1. 3C-SiC:Se (F-43m, 1.56% of C sites, [Se] = 7.6×10²⁰ cm⁻³), periodic array of neutral dopants, at the undoped r2SCAN lattice, no spin-orbit coupling: TASK on r2SCAN geometries (remark: the same calculation in HSE06 missed its lab check) optical (conductivity) effective mass of electrons 0.346 m_0, unscreened plasma frequency 2.46 eV
2. HfS2 (P-3m1) with 1.04% of the S sites occupied by Br (3.1×10²⁰ cm⁻³), bulk layered crystal, periodic array of neutral dopants, at the undoped r2SCAN+rVV10 lattice, no spin-orbit coupling: TASK on r2SCAN+rVV10 geometries (remark: the same calculation in HSE06 missed its lab check) optical (conductivity) effective mass of electrons 0.702 m_0, unscreened plasma frequency 0.781 eV
3. 2H-MoSe2:Cl (P63/mmc, [Cl] = 5.0×10²⁰ cm⁻³, 1.56% of Se sites), bulk layered crystal, periodic array of neutral dopants, at the undoped r2SCAN+rVV10 lattice, site symmetry 3m, no spin-orbit coupling: r2SCAN on r2SCAN+rVV10 geometries (remark: the same calculation in HSE06 missed its lab check; another form is close in energy, and other methods may prefer it; the mass is rough, as the band is strongly mixed; the sampled k-points may miss some valleys) optical (conductivity) effective mass of electrons 0.739 m_0, unscreened plasma frequency 0.970 eV
4. Cl-substituted ZnTe (F-43m, 3.12% Cl occupancy on the Te site, 5.6×10²⁰ cm⁻³), periodic array of neutral dopants, at the undoped r2SCAN+rVV10 lattice, no spin-orbit coupling: TASK on r2SCAN geometries (remark: the same calculation in HSE06 missed its lab check) optical (conductivity) effective mass of electrons 0.297 m_0, unscreened plasma frequency 1.61 eV